β-Si3N4(0001) with 6.0 NH2 and 6.0 NH per nm², band of the antisymmetric deformation of CH3 bonded to Si (4 modes per cell) at the reacting site after the step N-H* + SiMe3Cl → N-SiMe2Cl* + CH4, 1.5 nm² cell / r²SCAN+rVV10 (remark: such values missed their lab check in r2SCAN+rVV10; the product may have lower forms) / harmonic frequency ω of the band's lowest-frequency mode 1434 cm^-1 / harmonic vibrational frequency of the band's highest mode 1451 cm^-1
gaseous WH2Cl3⁻, anion of: trichlorodihydridotungsten / ωB97M-V//ωB97X-D3(BJ) / ground state multiplicity M 3
nickel silicide NiSi (space group Pnma), Na dissolved, chemical potentials bounded by the elemental phases or spontaneous vacancy formation, competing compounds not considered / PBEsol on r²SCAN geometries (remark: not checked against measurements) / activation energy for interstitial diffusion at equilibrium under Ni-rich conditions, referenced to the most stable site 4.76 eV / activation energy for interstitial diffusion at equilibrium under Si-rich conditions, referenced to the most stable site 3.58 eV
bare TiN(100), reaction MoCl5 → MoCl4* + Cl* at a full inhibitor layer of butyltrihydroxysilane (bound by Si(nBu)(OH)3 → SiC4H11O3* + ½ H2; 5.6 per nm²), less one molecule per cell,, 1.78 nm² cell / r²SCAN+rVV10 (remark: an unconfirmed saddle) / Mo–Cl distance of the forming or breaking bond in the activated complex 3.24 Å / Cl–Ti distance of the forming or breaking bond in the activated complex 3.52 Å
amorphous In-Ga-Zn-O (In:Ga:Zn = 1:2:1), O atom (bonded to 2 In and 2 Ga; 2.93 Å from the defect) at interstitial H (charge -1; as H on metal; nearest metals In at 1.8 Å, Ga at 2.2 Å, Ga at 2.7 Å, Zn at 3.1 Å and In at 3.1 Å) / DFT (r2SCAN) (remark: not checked against measurements; a learned potential made the glass; usually not the lowest form at this charge; without the cell's charged background, about 0.2 eV higher per unit of positive charge; with the core hole its sign may differ) / initial-state contribution to the O 1s binding energy shift from the average over O atoms in the defect-free film 0.62 eV / initial-state contribution to the O 1s binding energy shift, referenced to the same atom with no defect present -0.06 eV
Al2O3/Al0.25Ga0.75N(0001) interface, Al atom (bonded to 5 O at 1.81 to 1.97 Å; 2.1 Å from the defect's centre; 1.8 Å into the amorphous Al2O3 from the interface at the Ga face (0001) of Al0.25Ga0.75N) at an O vacancy (charge 0; 0.8 Å into the amorphous Al2O3 from the interface at the Ga face (0001) of Al0.25Ga0.75N) in a stack / PBEsol ΔSCF on HSE06 geometries (remark: atoms' shifts narrowly missed their lab check; one small model of the interface; the glass has partly ordered; the frozen core made Al's shifts 12% off in test molecules) / XPS binding-energy shift of Al 2p from the same atom's defect-free value 0.26 eV / Al 2p chemical shift due to initial-state effects, relative to the same atom in the defect-free system 0.45 eV / contribution of final-state screening to the aluminum 2p XPS shift compared with the same atom without the defect -0.19 eV
initially bare Al(110), after adsorbing 6.7 Cl per nm², removal of one surface atom as AlCl3(g), 0.90 nm² cell / rev-vdW-DF2//r²SCAN+rVV10 (remark: not checked against measurements; an upper bound) / removal energy of the most easily removed site found, with surface species providing any ligands 1.45 eV
rock-salt MgO with 4 Be for Mg in 16 formula units, one quasi-random cell, (001) film clamped to the lattice of NbN, space group P1 / DFT-PBEsol (remark: not checked against measurements; the rock-salt cell is far from its ideal form) / softest optical mode frequency at Γ (32 atoms per cell, LO-TO splitting not included) 114 cm^-1 / max. optical phonon freq. at Γ (32-atom cell, no NAC) 897 cm^-1
wurtzite AlN with 50% Sc on the cation sublattice, film orientation (0001), 0% biaxial strain, Al24Sc24N48 simulation cell, one quasi-random structure / DFT (r2SCAN) (remark: the same calculation in r2SCAN+rVV10 missed its lab check) / high-frequency dielectric constant perpendicular to the c axis 5.32 / electronic dielectric constant along [0001] 5.65
gallium antimonide GaSb (space group F-43m), tellurium on an antimony site at a coherent twin boundary (CTB) on (111), rotational twin, charge state +1 / DFT (r2SCAN) / Bader charge on Te at the site closest to the fault plane -0.56 e / d_min(Te–X) at the site nearest the fault plane, X = any neighboring atom 2.763 Å / net atomic charge of Te from Bader analysis, far from the fault -0.55 e / Te nearest-neighbour distance far from the fault plane 2.762 Å
reaction CCCC* → 2 C2* on Si-terminated C54-TiSi2(111) / harmonic transition-state theory on rev-vdW-DF2 (remark: this method missed its lab check on barriers; the surface itself rearranges) / log10 of the forward rate constant in s⁻¹ at 200 °C 1.1 / log10 of the forward rate constant in s⁻¹ at 300 °C 3.2 / log10 of the forward rate constant in s⁻¹ at 400 °C 4.8 / log10 of the reverse reaction rate per site in s⁻¹ at unit coverages and 300 °C 3.5
adsorbed SiHF3 on Si-terminated Mo3Si(110) / detailed balance with unit sticking on optB88-vdW//rev-vdW-DF2 (remark: the same calculation in rev-vdW-DF2 missed its lab check on binding energies) / log₁₀ of the desorption rate coefficient in s⁻¹ at 200 °C 9.1 / log₁₀ of the desorption rate coefficient in s⁻¹ at 300 °C 10.4 / log₁₀ of the desorption rate coefficient in s⁻¹ at 400 °C 11.2
3C-SiC, Ar in an interstitial position, growth conditions chosen to minimise the dopant's formation energy, Ar chemical potential 0 eV referenced to the element / r²SCAN with HSE06 band edges (remark: a lower state may be missing; not checked against measurements) / charge-state +2 formation energy (EF at the VB maximum) 11.60 eV / charge-state +1 formation energy (EF at the VB maximum) 13.02 eV / charge-state 0 formation energy (EF at the VB maximum) 15.15 eV / defect formation enthalpy with the Fermi energy at midgap 13.83 eV
amorphous SiO2 of low density, one Ar atom, at one cell's bottleneck, in a ring of 10 Si and 10 O atoms, centred 2.87 Å from the nearest atom of the undisturbed glass, closest contact Ar to O 2.97 Å, at the transition state / r²SCAN+rVV10 (remark: the glass is a bond-switching model; the top is approximate, as no saddle converged) / net Bader charge of the argon atom 0.00 e / largest single-atom displacement of the glass network 0.10 Å / energy cost of deforming the glass 0.02 eV
β-Ga2O3 (space group C2/m), As on O's site, charge 0, spin 1/2, on the O site with 3 Ga at a mean 1.91 Å, about Cs symmetry, nucleus: Ga with 5 O at 1.94 to 2.17 Å and 1 As at 2.34 Å, 2.34 Å from the atom with the most spin, mean of 2 alike / hybrid DFT (HSE06) (remark: this charge is never the stable one; the isotropic part lacks core polarization) / ⁶⁹Ga principal hyperfine coupling constant (smallest in magnitude) 72.7 MHz / intermediate-magnitude principal value of the ⁶⁹Ga hyperfine tensor 73.7 MHz / largest-magnitude principal value of the ⁶⁹Ga hyperfine tensor 95.3 MHz
Pt in place of one Ni atom 4.2 Å below the Al/Ni-terminated NiAl(110) surface / RPBE on rescaled rev-vdW-DF2 geometries (remark: the same calculation in rev-vdW-DF2 missed its lab check on pure metals) / Pt_Ni defect formation energy (μ_Pt from solid Pt, μ_Ni from ferromagnetic bulk Ni) -0.52 eV
C (space group Fd-3m), intrinsic stacking fault (ISF) on (111), in-plane biaxial strain of −2% (negative = compressive), periodic array with 47 Å spacing / HSE06 on r²SCAN geometries (remark: not checked against measurements; a shift away from the gap comes only from the repetition) / computed decrease in band gap 0.006 eV / VBM shift relative to the perfect crystal 0.046 eV / conduction band minimum relative to that of the pristine bulk 0.039 eV
reaction Ir(EtCp)(chd)* + H* → Ir(chd)* + EtCpH* on Ir(111), EtCpH: 1-ethylcyclopentadiene, chd: 1,3-cyclohexadiene / harmonic transition-state theory on RPBE//rev-vdW-DF2 (remark: the path may rise further; only an estimate, as no saddle converged) / log₁₀(k1/s⁻¹), forward step, per site with θ = 1 for each adsorbed reactant, T = 200 °C 0.3 / log₁₀(k1/s⁻¹), forward step, per site with θ = 1 for each adsorbed reactant, T = 300 °C 2.5 / log₁₀(k1/s⁻¹), forward step, per site with θ = 1 for each adsorbed reactant, T = 400 °C 4.1 / log10 of the reverse reaction rate per site in s⁻¹ at unit coverages and 300 °C -12.9
AlH3(ads) → AlH2(ads) + H(ads) on Al-terminated Al3Ti(110) / RPBE//rev-vdW-DF2 (remark: this method puts whole depositions too far uphill) / energy of reaction with all species adsorbed separately 0.13 eV
an O vacancy in amorphous In-Ga-Zn oxide (In:Ga:Zn = 10:1:1) / DD-PBE0 (remark: a learned potential made the glass; may be too deep; leaves out levels buried in the valence band; some of its traps are shallow in r2SCAN, and may ionise in a larger cell) / σ_sites of the occupied KS defect level, charge 0 0.46 eV
a-InGaZnO4 obtained at a quenching rate of 270 K ps⁻¹, O atom (bonded to 2 In and 1 Zn; 2.58 Å from the defect) at interstitial H (charge -1; as H on metal; nearest metals Zn at 1.6 Å, Zn at 1.8 Å, In at 2.7 Å, Zn at 3.2 Å and Zn at 3.6 Å) / HSE06 on r²SCAN geometries (remark: such values missed their lab check; a learned potential made the glass; the structure isn't a minimum in HSE06; usually not the lowest form at this charge) / ¹⁷O quadrupolar coupling constant C_Q 5.91 MHz
gaseous RhF2(OH), name: difluoro(hydroxo)rhodium / r²SCAN-D4//ωB97X-D3(BJ) (remark: not checked against measurements; a ground state's spin is unsure) / adiabatic ionisation energy 10.33 eV
the reaction WOCl* → WCl* + O* on Si-terminated tetragonal WSi2(112) / harmonic transition-state theory on RPBE//rev-vdW-DF2 (remark: the surface itself rearranges; a much lower path may exist) / log10 of the reverse reaction rate per site in s⁻¹ at unit coverages and 300 °C 1.2
c-Si, Cu at a substitutional site, charge +1, spin 1, about C3v symmetry, nucleus: Si with 4 Si at 2.35 to 2.38 Å, 5.87 Å from the atom with the most spin, mean of 3 alike / hybrid DFT (HSE06) (remark: the ground state is unsure) / integrated spin magnetization in the atom's Voronoi volume 0.023 electrons / spin-up minus spin-down s occupation in the atom's PAW sphere 0.001 electrons / p-projected spin magnetization within the atom's PAW sphere 0.010 electrons